DFT results

Formula  Space group  Functional  Elastic Debye temperature [K]
BiGaMg2O6  R3  DFT (PBEsol)  524.5
InSnGaF6  P3  rVV10  198.9
NaICl6  R-3  DFT (r2SCAN)  173.6
RuTiO3  R-3  hybrid DFT (HSE06)  569.8